Calculated properties

With r2SCAN, we obtain for La migration by the interstitial mechanism in CaF2 [Fm-3m] (path: the lowest for long-range travel, charge +3) (remark: not checked against measurements) a diffusion barrier at +1.5% volume change under isotropic (hydrostatic) strain of 3.076 eV, a diffusion barrier with +2% equibiaxial strain applied in the (001) plane (most favourable orientation) of 2.852 eV, an E$_m$ under [110] uniaxial stress at -1% strain (most favourable orientation) of 3.227 eV and an E$_m$ under [110] uniaxial stress at +1% strain (most favourable orientation) of 3.156 eV.